First-principles data

Calculations on C on O's site next to Sn on Ga's site in β-Ga2O3 (C2/m) (in its lowest form at each charge) with HSE (remark: not checked against measurements) yield a lowest principal value of the elastic dipole (positive if it expands the crystal) (charge -1, Fermi level at the valence band top) of 16.7 eV, a middle principal value of the elastic dipole (positive if it expands the crystal) (charge -1, Fermi level at the valence band top) of 18.8 eV and a highest principal value of the elastic dipole (positive if it expands the crystal) (charge -1, Fermi level at the valence band top) of 19.9 eV.
With DD-r²SCAN, we obtain for Ga on Sb's site next to a vacancy of Sb in zinc-blende GaSb (F-43m) (in its lowest form at each charge) (remark: not checked against measurements) a lowest principal value of the elastic dipole (positive if it expands the crystal) (charge 0) of -16.9 eV, a middle principal value of the elastic dipole (positive if it expands the crystal) (charge 0) of -5.5 eV and a highest principal value of the elastic dipole (positive if it expands the crystal) (charge 0) of -1.9 eV.
Calculations on a pair made of a gallium-on-arsenic antisite defect and tellurium on the arsenic site (Ga_As–Te_As) in GaAs (energetically preferred configuration in each charge state) with DD-r²SCAN yield a lowest principal value of the elastic dipole (positive if it expands the crystal) (charge 0) of 3.8 eV, a middle principal value of the elastic dipole (positive if it expands the crystal) (charge 0) of 9.8 eV and a highest principal value of the elastic dipole (positive if it expands the crystal) (charge 0) of 10.3 eV.
With HSE, we obtain for gold in an interstitial position (Au_i) in alpha-Al2O3 (R-3c) (energetically preferred configuration in each charge state) (remark: a doubtful state; not checked against measurements) a lowest principal value of the elastic dipole (positive if it expands the crystal) (charge -1, Fermi level at the valence band top) of 31.9 eV, a middle principal value of the elastic dipole (positive if it expands the crystal) (charge -1, Fermi level at the valence band top) of 44.7 eV and a highest principal value of the elastic dipole (positive if it expands the crystal) (charge -1, Fermi level at the valence band top) of 51.3 eV.
With DD-r²SCAN, we obtain for C on Si's site next to Zr on Si's site in alpha-quartz SiO2 (P3221) (in its lowest form at each charge) (remark: the supercell may bias an open shell's anisotropy; not checked against measurements) a lowest principal value of the elastic dipole (positive if it expands the crystal) (charge +1, Fermi level at the valence band top) of -0.1 eV, a middle principal value of the elastic dipole (positive if it expands the crystal) (charge +1, Fermi level at the valence band top) of 3.5 eV and a highest principal value of the elastic dipole (positive if it expands the crystal) (charge +1, Fermi level at the valence band top) of 6.7 eV.
Calculations on a pair made of chlorine on the oxygen site and the oxygen vacancy (Cl_O–V_O) in cuprite (Cu2O) (energetically preferred configuration in each charge state) with DD-r²SCAN (remark: not checked against measurements) yield a lowest principal value of the elastic dipole (positive if it expands the crystal) (charge -1, Fermi level at the valence band top) of -14.9 eV, a middle principal value of the elastic dipole (positive if it expands the crystal) (charge -1, Fermi level at the valence band top) of -11.0 eV and a highest principal value of the elastic dipole (positive if it expands the crystal) (charge -1, Fermi level at the valence band top) of -4.2 eV.
Calculations on a pair made of germanium on the aluminum site and sulfur on the nitrogen site (Ge_Al–S_N) in AlN (energetically preferred configuration in each charge state) with r²SCAN (remark: not checked against measurements) yield a lowest principal value of the elastic dipole (positive if it expands the crystal) (charge 0) of 20.3 eV, a middle principal value of the elastic dipole (positive if it expands the crystal) (charge 0) of 22.3 eV and a highest principal value of the elastic dipole (positive if it expands the crystal) (charge 0) of 27.0 eV.
With r²SCAN, we obtain for Si on Ga's site next to Si on Ga's site in zinc-blende GaP (F-43m) (in its lowest form at each charge) (remark: the pair may not be bound; not checked against measurements) a lowest principal value of the elastic dipole (positive if it expands the crystal) (charge +2, Fermi level at the valence band top) of -2.5 eV, a middle principal value of the elastic dipole (positive if it expands the crystal) (charge +2, Fermi level at the valence band top) of -2.3 eV and a highest principal value of the elastic dipole (positive if it expands the crystal) (charge +2, Fermi level at the valence band top) of -2.1 eV.
Calculations on a pair made of chlorine on the carbon site and nitrogen on the carbon site (Cl_C–N_C) in 4H-SiC (P6_3mc) (energetically preferred configuration in each charge state) with HSE (remark: not checked against measurements) yield a lowest principal value of the elastic dipole (positive if it expands the crystal) (charge 0) of 9.2 eV, a middle principal value of the elastic dipole (positive if it expands the crystal) (charge 0) of 15.9 eV and a highest principal value of the elastic dipole (positive if it expands the crystal) (charge 0) of 32.9 eV.
Calculations on a pair made of an arsenic-on-boron antisite defect and the boron vacancy (As_B–V_B) in c-BAs (energetically preferred configuration in each charge state) with DD-r²SCAN (remark: not checked against measurements) yield a lowest principal value of the elastic dipole (positive if it expands the crystal) (charge 0) of 5.9 eV, a middle principal value of the elastic dipole (positive if it expands the crystal) (charge 0) of 11.1 eV and a highest principal value of the elastic dipole (positive if it expands the crystal) (charge 0) of 18.5 eV.
With r²SCAN, we obtain for a pair made of beryllium on the calcium site and the calcium vacancy (Be_Ca–V_Ca) in cubic CaF2 (lowest-energy structure on the migration pathway) (remark: not checked against measurements) a lowest principal value of the elastic dipole (positive if it expands the crystal) (charge -2, Fermi level at the valence band top) of 5.2 eV, a middle principal value of the elastic dipole (positive if it expands the crystal) (charge -2, Fermi level at the valence band top) of 7.1 eV and a highest principal value of the elastic dipole (positive if it expands the crystal) (charge -2, Fermi level at the valence band top) of 11.9 eV.
Calculations on vanadium in an interstitial position in zircon-type HfSiO4 (lowest-energy structure on the migration pathway) with r²SCAN (remark: the supercell may bias an open shell's anisotropy; not checked against measurements) yield a lowest principal value of the elastic dipole (positive if it expands the crystal) (charge +2, Fermi level at the valence band top) of 8.5 eV, a middle principal value of the elastic dipole (positive if it expands the crystal) (charge +2, Fermi level at the valence band top) of 11.3 eV and a highest principal value of the elastic dipole (positive if it expands the crystal) (charge +2, Fermi level at the valence band top) of 21.3 eV.